Formula  Symmetry  System  Theory  Remark  Result
aluminum–cobalt neutral-atom pair in isolation  -  lowest-energy electronic state found  scalar-relativistic r²SCAN  -  highest occupied orbital energy (0.45 Å apart) -4.69 eV; highest occupied orbital energy (0.5 Å apart) -4.31 eV; highest occupied orbital energy (0.6 Å apart) -4.05 eV; highest occupied orbital energy (0.7 Å apart) -4.30 eV; highest occupied orbital energy (0.8 Å apart) -3.90 eV; highest occupied orbital energy (0.9 Å apart) -3.55 eV
F⁻-induced Ge-Ge bond breaking in GeH$_{2}$F-GeH$_{3}$ (a germanium cluster model) in water  -  explicit solvation by 3 extra waters, 1 molar etchant, direct channel, not via an adduct  ωB97M-V/C-PCM//B3LYP-D4  this method missed its lab check; ωB97M-V's barriers for Ge and SiGe are far above those from measured etch rates  Gibbs energy barrier at 25 °C (largest rise from the reactants or any minimum reached first) 112.7 kJ/mol; log10 of the Eyring rate per bond in s⁻¹ (25 °C, 1 mol/L of etchant) -7.0
pristine Mo(110)  -  reaction [O]* + MoCl5 → Cl* + [O]MoCl4 at a full inhibitor layer of CF3COOH (bound by CF3COOH → C2OF3* + O* + ½ H2; 3.9 per nm²), 1.54 nm² slab cell, gas phase at 10 Pa  transition-state theory on optB88-vdW//r²SCAN+rVV10  not checked against measurements; with estimated vibrations  log10 of the net rate per site in s⁻¹, ignoring competing reactions (250 °C) -0.3; log10 of the net rate per site in s⁻¹, ignoring competing reactions (400 °C) -0.4; log10 of the net rate per site in s⁻¹, ignoring competing reactions (550 °C) -0.5
pristine (001) facet of C54-type TiSi$_{2}$  -  surface Ti atom (bonded to 8 Si, and to F of the adsorbate; 0.1 Å above the adsorbate-free surface's top heavy atom) beside intact adsorbed SiF4, 0.64 nm⁻² coverage  r²SCAN on r²SCAN+rVV10 geometries  the thin slab distorts; the surface is metastable, as it has a lower form; a bond of the surface opens  Bader charge of Ti (ground state) 1.37 e; Bader charge of Ti (with the core hole, counting its charge) 0.98 e
amorphous 2:1:2 indium-gallium-zinc oxide  -  O atom (neighbours Ga at 1.85 Å (which has 3 O), Zn at 2.13 Å (5 O), Zn at 2.14 Å (5 O), In at 2.26 Å (5 O); 2.87 Å from the defect) at an O vacancy (charge +1; the missing O was bonded to 2 In, 1 Ga and 1 Zn; nearest metals Ga at 1.8 Å, Zn at 1.9 Å, In at 2.7 Å, In at 2.7 Å and Zn at 3.3 Å)  r2SCAN meta-GGA  a learned potential made the glass; this form is never the stable one in HSE06  net s spin on the atom (in its PAW sphere) 0.004 electrons; net p spin on the atom (in its PAW sphere) 0.043 electrons
gas-phase ligand exchange TiCpCl3 + Si2H6 → TiHCpCl2 + SiH3SiH2Cl  -  -  r²SCAN-D4//ωB97X-D3(BJ)  not checked against measurements  activation enthalpy at 298 K (from separated reactants, singlet path) 103.5 kJ/mol
reaction SiH$_{2}$F(GeH$_{3}$) + H$_{2}$O$_{2}$ → H$_{2}$O + SiHF(OH)(GeH$_{3}$) in aqueous solution  -  non-ionized species at 1 mol·L⁻¹ in pure water, solvent not modeled explicitly  PBE0-D3(BJ)/SMD//B3LYP-D4  checked against only a few measurements  Gibbs energy of reaction at 25 °C -433.1 kJ/mol
V$_{3}$Ga$_{2}$N  P4$_{1}$32, cubic  relaxed using the r2SCAN functional  r²SCAN+SOC + Boltzmann transport with a constant mean free path  not checked against measurements; a lower, magnetic state may exist  transverse orbital magnetoresistance Δρ/ρ (averaged over three axes, with field times mean free path at 100 T nm) 5.3 %; transverse orbital magnetoresistance Δρ/ρ (averaged over three axes, with field times mean free path at 1000 T nm) 130 %; longitudinal orbital magnetoresistance Δρ/ρ (averaged over three axes, with field times mean free path at 100 T nm) 1.7 %; longitudinal orbital magnetoresistance Δρ/ρ (averaged over three axes, with field times mean free path at 1000 T nm) 18 %